compound & symmetry & theory & Wannier-Mott exciton binding energy [eV] & Wannier-Mott exciton radius [Å] \\
\hline
Al2H3F3 & R32 & the Wannier-Mott model (on r2SCAN's masses and permittivity) & 0.654 & 4.2 \\